According to r²SCAN+rVV10, N2NaSn2 (space group R-3m, #166) has a width of the clear window above the lowest plasmon of 0.66 eV, a width of the hyperbolic range of photon energy of 0.70 eV, a chroma C* of 2, a lightness L* of 65, a redness a* of -2 and a yellowness b* of 1.

According to r²SCAN, Ca3Sc2S5 (space group R-3m) has a width of the clear window above the lowest plasmon of 0.00 eV, a width of the hyperbolic range of photon energy of 0.70 eV, a chroma C* of 31, a lightness L* of 46, a redness a* of 25 and a yellowness b* of 18.

At the r²SCAN level, Hf3LiN4 (space group I4/mmm, #139) shows a width of the clear window above the lowest plasmon of 0.46 eV, a width of the hyperbolic range of photon energy of 0.26 eV, a chroma C* of 23, a lightness L* of 42, a redness a* of 10 and a yellowness b* of -21.

According to r²SCAN, CaMgS8Tm5 (space group Immm, #71) has a width of the clear window above the lowest plasmon of 0.00 eV, a width of the hyperbolic range of photon energy of 0.00 eV, a chroma C* of 17, a lightness L* of 35, a redness a* of 17 and a yellowness b* of -1.

At the r²SCAN level, spinel LiO4Ti2 (space group Fd-3m, #227) shows a width of the clear window above the lowest plasmon of 2.62 eV, a width of the hyperbolic range of photon energy of 0.00 eV, a chroma C* of 17, a lightness L* of 30, a redness a* of -6 and a yellowness b* of -16.

According to r²SCAN, NaMo3Te3 (space group P63/m) has a width of the clear window above the lowest plasmon of 0.63 eV, a width of the hyperbolic range of photon energy of 0.29 eV, a chroma C* of 4, a lightness L* of 70, a redness a* of 1 and a yellowness b* of -4.

At the r²SCAN level, Bi3Li4 (space group Pmmm, #47) shows a width of the clear window above the lowest plasmon of 0.00 eV, a width of the hyperbolic range of photon energy of 0.91 eV, a chroma C* of 2, a lightness L* of 84, a redness a* of 2 and a yellowness b* of 1.

According to r²SCAN+rVV10, Cu3K2Se3 (space group C2/m, #12) has a width of the clear window above the lowest plasmon of 0.29 eV, a width of the hyperbolic range of photon energy of 0.74 eV, a chroma C* of 0.0, a lightness L* of 49, a redness a* of 0.00 and a yellowness b* of 0.0.

At the r²SCAN level, Ca4Sc2O5 (space group P-3m1) shows a width of the clear window above the lowest plasmon of 2.53 eV, a width of the hyperbolic range of photon energy of 0.13 eV, a chroma C* of 38, a lightness L* of 77, a redness a* of -6 and a yellowness b* of 37.

At the r²SCAN level, CaNiH3 (space group Pm-3m) shows a width of the clear window above the lowest plasmon of 0.10 eV, a width of the hyperbolic range of photon energy of 0.00 eV, a chroma C* of 19, a lightness L* of 45, a redness a* of 12 and a yellowness b* of -15.

At the r²SCAN level, Al3ClCu12MgS15 (space group R3m, #160) shows a width of the clear window above the lowest plasmon of 0.00 eV, a width of the hyperbolic range of photon energy of 0.00 eV, a chroma C* of 17, a lightness L* of 35, a redness a* of 10 and a yellowness b* of 13.

At the r²SCAN level, FN2Nb2O (space group Fmmm, #69) shows a width of the clear window above the lowest plasmon of 0.00 eV, a width of the hyperbolic range of photon energy of 1.21 eV, a chroma C* of 8, a lightness L* of 51, a redness a* of -1 and a yellowness b* of -8.

According to r²SCAN, Au10Ga2Al33N35 (space group P3m1) has a width of the clear window above the lowest plasmon of 0.00 eV, a width of the hyperbolic range of photon energy of 0.52 eV, a chroma C* of 10, a lightness L* of 36, a redness a* of -2 and a yellowness b* of -10.

At the r²SCAN level, Sc6Se8Y (space group Immm, #71) shows a width of the clear window above the lowest plasmon of 0.00 eV, a width of the hyperbolic range of photon energy of 0.00 eV, a chroma C* of 30, a lightness L* of 36, a redness a* of 14 and a yellowness b* of -26.

According to r²SCAN, In5O12Sn2Zn (space group I212121, #24) has a width of the clear window above the lowest plasmon of 3.00 eV, a width of the hyperbolic range of photon energy of 0.00 eV, a chroma C* of 14, a lightness L* of 25, a redness a* of -4 and a yellowness b* of -13.

According to r²SCAN+rVV10, La6Mg2P3S4 (space group R-3m, #166) has a width of the clear window above the lowest plasmon of 0.00 eV, a width of the hyperbolic range of photon energy of 0.21 eV, a chroma C* of 17, a lightness L* of 44, a redness a* of 3 and a yellowness b* of -16.